Simulation summary

Calculations on the reaction Al(N(CH3)2)2* + RhCl(PF3)2* → Al(N(CH3)2)2Cl* + Rh(PF3)2* on Al/Rh-terminated RhAl(110) with harmonic transition-state theory on optB88-vdW//rev-vdW-DF2 (remark: the same calculation in rev-vdW-DF2 missed its lab check on barriers; only an estimate, as no saddle converged; further bonds break past the saddle) yield a lg(k_f/s⁻¹) at 200 °C, site-normalised, unit coverages of 0.5, a lg(k_f/s⁻¹) at 300 °C, site-normalised, unit coverages of 2.7, a lg(k_f/s⁻¹) at 400 °C, site-normalised, unit coverages of 4.3 and a 300 °C reverse rate constant per site at unit coverages, log10(k/s⁻¹) of -6.7. With HSE06 on r2SCAN geometries, we obtain for ZnO (P63mc) at a doping level of 2.6×10²¹ cm⁻³ (6.25% substitution of Zn by Zr) (periodic array of neutral dopants, at the undoped r2SCAN lattice, no spin-orbit coupling) (remark: this method missed its lab check) a c-axis electron conductivity mass of the pristine host under equivalent rigid-band n-type doping of 0.639 mₑ and an optical effective mass perpendicular to the c axis (undoped host, rigid bands, same electron concentration) of 0.683 mₑ.